Computed values

crystal, space group, theory, average volume per atom [Å³/atom]
AgAuS2, #12, HISS, 22